Fe2Pt3Ni4 (C2/m) / HSE12 (remark: doubtful: the cell isn't fully relaxed) / magnetic moment: 1.35 μB per atom
CuNiO2 (100) surface (C2/m, monoclinic), 9.7 Å thick film / GGA-PBEsol / magnetic moment: 0.25 μB per atom
Ni6CoPt (P-6m2, hexagonal) / HSE12s (remark: doubtful: the cell isn't fully relaxed) / magnetic moment: 1.19 μB per atom
BaDy2NiO5 (100) surface (Immm, orthorhombic), 7.5 Å thick film / GGA-PBEsol (remark: doubtful) / magnetic moment: 1.22 μB per atom